According to DFT-r2SCAN, BaF2 [Fm-3m] (fluorite-type structure, in tension along [110], other stresses relaxed) has a bond distance r_Ba–F (bond with the largest elongation, ε_tensile = 12.5%) of 2.856 angstrom and a bond distance r_Ba–F (bond with the largest elongation, ε_tensile = 15%) of 2.899 angstrom.